Computed values

PBE+D3(BJ) predicts that TeSe$_{11}$ [C2] (+1.2% biaxial strain parallel to (001)) has an E(ε) − E(0) of 0.563 meV per atom and an average in-plane stress (σ$_{xx}$ + σ$_{yy}$)/2 (tensile > 0) of 0.345 GPa.
PET-OMat-S (machine-learned potential) gives ordered Mg$_{0.25}$Cd$_{0.25}$Zn$_{0.5}$Te [Cm] (+1.5% biaxial strain parallel to (001)) an E(ε) − E(0) of 2.564 meV per atom and an average in-plane stress (σ$_{xx}$ + σ$_{yy}$)/2 (tensile > 0) of 0.827 GPa.
HSE06 gives Ti$_{2}$Si$_{3}$C$_{5}$ [P3m1] (ε = +1% along [0001], all other strain components zero) (remark: doubtful: it includes the strain energy of another functional's geometry) an E(ε) − E(0) of 1.624 meV per atom.
GFN1-xTB (tight binding) gives hexagonal close-packed Ru (+1.5% biaxial strain parallel to (10$\bar{1}$0)) an E(ε) − E(0) of 9.706 meV per atom and an average in-plane stress (σ$_{xx}$ + σ$_{yy}$)/2 (tensile > 0) of 6.561 GPa.
MACE-MPA-0 (machine-learned potential) predicts that hafnium tantalum molybdenum carbide (HfTa$_{2}$MoC$_{4}$) [R3m] (uniaxial strain ε = +3% along [1$\bar{1}$00]) has an E(ε) − E(0) of 13.99 meV per atom and a uniaxial normal stress (compression negative) of 13.10 GPa.
SevenNet-0 (machine-learned potential) predicts that potassium yttrium fluoride (KYF$_{4}$) [R$\bar{3}$m] (under +1.5% shear between [0001] and [1$\bar{1}$00]) has an E(ε) − E(0) of 0.288 meV per atom and a σ$_{shear}$ of 0.371 GPa.
PBEsol gives ordered MgS$_{0.5}$Te$_{0.5}$ [P3m1] (+1% biaxial strain parallel to (11$\bar{2}$0)) an E(ε) − E(0) of 0.926 meV per atom and an average in-plane stress (σ$_{xx}$ + σ$_{yy}$)/2 (tensile > 0) of 0.634 GPa.
r²SCAN+rVV10 predicts that GeBi$_{2}$Te$_{4}$ [R3m] (+1.5% biaxial strain parallel to (0001)) has an E(ε) − E(0) of 3.169 meV per atom and an average in-plane stress (σ$_{xx}$ + σ$_{yy}$)/2 (tensile > 0) of 1.022 GPa.
rev-vdW-DF2 predicts that cubic SrTiO3 [Pm-3m] (+0.5% uniaxial strain along [111]) has an E(ε) − E(0) of 0.269 meV per atom and a uniaxial normal stress (compression negative) of 1.417 GPa.
PBE+D4 predicts that ordered AlTe$_{0.25}$Se$_{0.5}$S$_{0.25}$ [P3m1] (under +0.75% shear between [1$\bar{1}$00] and [0001]) has an E(ε) − E(0) of 0.041 meV per atom and a σ$_{shear}$ of 0.078 GPa.
PET-OMat-S (machine-learned potential) predicts that intermetallic Ti$_{2}$Ag [I4/mmm] (ε = +3% along [110], all other strain components zero) has an E(ε) − E(0) of 6.330 meV per atom and a uniaxial normal stress (compression negative) of 3.353 GPa.
PET-MAD-S 1.6 (machine-learned potential) predicts that ordered AlP$_{0.75}$As$_{0.25}$ [Amm2] (+2% (001) biaxial strain, out-of-plane dimension fixed) has an E(ε) − E(0) of 8.713 meV per atom and an average in-plane stress (σ$_{xx}$ + σ$_{yy}$)/2 (tensile > 0) of 3.183 GPa.
rigid-ion Morse (force field) predicts that ordered ZnSn$_{0.5}$Ge$_{0.5}$O$_{3}$ [R3] (ε = +2% along [0001], all other strain components zero) has an E(ε) − E(0) of 3.222 meV per atom and a uniaxial normal stress (compression negative) of 4.818 GPa.
PBEsol gives ordered Al$_{0.75}$Ga$_{0.25}$P [P$\bar{4}$3m] (uniaxial strain ε = -0.75% along [001]) an E(ε) − E(0) of 0.307 meV per atom and a uniaxial normal stress (compression negative) of -0.634 GPa.
PBE predicts that ordered Sn$_{0.5}$Ge$_{0.5}$O$_{2}$ [Cmmm] (+1.5% biaxial strain parallel to (010)) has an E(ε) − E(0) of 7.962 meV per atom and an average in-plane stress (σ$_{xx}$ + σ$_{yy}$)/2 (tensile > 0) of 7.797 GPa.
SevenNet-0 (machine-learned potential) gives Zr2CN [R-3m] (+1.5% biaxial strain in the (0001) plane) an E(ε) − E(0) of 6.952 meV per atom and an average in-plane stress (σ$_{xx}$ + σ$_{yy}$)/2 (tensile > 0) of 5.738 GPa.